DFT results

DFT-r2SCAN run on SrCa2Si2O7 [I4/mmm] finished: magnetic moment = 0.0 Bohr magnetons per atom
the Bethe-Salpeter equation (on r2SCAN's bands, from HSE06's gap) run on sulvanite-type Cu₃TaS₄ [P-43m, cubic], gap: HSE06 finished: energy of the lowest optically active exciton (with Eg from HSE06) = 3.13 eV
Our DFT code (PBEsol) run on MgO: MgO with 1 C, 2 O, 1 Ti and 1 H added, and 1 Mg removed, in charge state +1, structure aa7563 finished: energy change from the start = 0.77 eV
DFT-r2SCAN run on monoclinic In(OH)₂F [Cc, monoclinic] finished: formation energy from the elements = -1.7 eV atom⁻¹
r2SCAN+rVV10 run on SrCuScTe3 [Cmcm] finished: formation energy from the elements = -1.3 eV atom⁻¹
r2SCAN+rVV10 run on rhombohedral CsCd [R-3m, rhombohedral] finished: magnetic moment = 0.0 Bohr magnetons per atom
VASP (PBEsol) run on SnS doped to 10^19.7 cm⁻³ with sodium and grown at 280 °C with the anion chemical potential a fraction 1 of the way from the anion-poor to the anion-rich limit (remark: an upper limit) finished: compensating charge density (log10 of the value in cm⁻³) = 12
DFT-PBE run on CsCl-type ScIr finished: magnetic moment = 0.0 Bohr magnetons per atom
DFT-r2SCAN run on trigonal BaSrPdAl [P3m1, trigonal] finished: formation energy from the elements = -0.5 eV atom⁻¹
DFT-r2SCAN run on orthorhombic KB₄CN₃ [Cmcm, orthorhombic] finished: Wulff-shape surface energy Σγ_hkl A_hkl/ΣA_hkl = 0.87 J/m2, dominant facet family's share of the equilibrium crystal shape (ECS) area = 70 %, flatness of the equilibrium crystal shape = 4.7, elongation of the Wulff polyhedron = 1.02, sphericity of the equilibrium crystal shape = 0.63, formation energy of a 5 nm nanoparticle = -0.872 eV atom⁻¹
DFT-r2SCAN run on hexagonal SrLa₂Cu₆ [P6/mmm, hexagonal] finished: magnetic moment = 0.0 Bohr magnetons per atom
r2SCAN+rVV10 run on monoclinic PbZnCl₆ [C2, monoclinic] finished: magnetic moment = 0.0 Bohr magnetons per atom
DFT-r2SCAN run on trigonal Na₂BaMgV₂O₈ [P-3m1, trigonal] finished: electronic contribution to the dielectric constant from r2SCAN = 3.25
optB86b-vdW run on monoclinic Tl₃GaS₃ [P2₁/c, monoclinic] finished: magnetic moment = 0.0 Bohr magnetons per atom
DFT-PBEsol run on AlIn3Sb4 at +0.8% strain finished: formation energy relative to the binaries = 4.7 meV per atom
DFT-r2SCAN run on monoclinic Al₂BAs₂O₈(AsO₄) [C2, monoclinic] finished: cell volume per atom = 12 A^3/atom
DFT-PBE run on Ca5Sb3 [P63/mcm] finished: density ρ = 3.77 g/cm³, energy relative to competing phases = -39 meV per atom, E_coh = 3.20 eV atom⁻¹, density of states at the Fermi level = 0.17 per eV per atom
DFT-r2SCAN run on rhombohedral ScAlCO [R-3m, rhombohedral] finished: shear modulus G = 130 GPa, modulus of elasticity = 316 GPa
DFT-r2SCAN run on BiMgVO5 [P21/c] finished: cell volume per atom = 14 A^3/atom
DFT-r2SCAN run on triclinic Al₂H₃F₃ [P1, triclinic] finished: formation energy from the elements = -1.9 eV atom⁻¹
HSE (33% exact exchange) defect energies in mass action run on GaSb doped to 10^20.04 cm⁻³ with beryllium and grown at 700 °C with the anion chemical potential a fraction 1 of the way from the anion-poor to the anion-rich limit (remark: in holes, at the solubility limit) finished: log10 doping limit (cm⁻³) = 20.12
DFT-r2SCAN run on rhombohedral Sr₃ScRhO₆ [R-3c, rhombohedral] finished: formation energy from the elements = -2.8 eV atom⁻¹
DFT-r2SCAN run on orthorhombic AcNiSi₂ [Cmcm, orthorhombic] finished: magnetic moment = 0.0 Bohr magnetons per atom
r2SCAN+rVV10 run on orthorhombic CsBCl₄ [Pnma, orthorhombic] finished: formation energy from the elements = -1.7 eV atom⁻¹ [experiment: CsBCl4 (phase not stated): formation enthalpy -225 kcal/mol, or -1.626 eV/atom]